Calculated properties

PdAuAgIn (I-4m2) was studied in HISS, where its calculated energy band gap equals 0.00 eV.
SnHf<sub>3</sub>CGe<sub>3</sub> (P3m1) was studied in HSE06 hybrid DFT, where its calculated energy band gap equals 0.00 eV.
lithium stannate (Cmmm) ([100] axis strained by +2.4%, remaining dimensions unchanged) was studied in DSH, where its calculated energy band gap equals 5.68 eV.
Ge<sub>6</sub>S<sub>2</sub>SeTe<sub>3</sub> (C2/m) was studied in HSE06 hybrid DFT, where its calculated energy band gap equals 0.49 eV.
Within HSE06 hybrid DFT, TiSnO4 (I-4m2) is found to have a calculated energy band gap of 4.01 eV.
Mg4S2SeTe (Cm) was studied in r2SCAN meta-GGA, where its calculated energy band gap equals 2.57 eV.
Within r2SCAN+rVV10, ScPdCu<sub>2</sub>Ni<sub>2</sub> (Imm2) is found to have a calculated energy band gap of 0.00 eV.
ZrSnSe<sub>3</sub>Te (P3m1) (in the unit cell of ZrTiSe<sub>3</sub>Te) was studied in rVV10, where its calculated energy band gap equals 0.00 eV.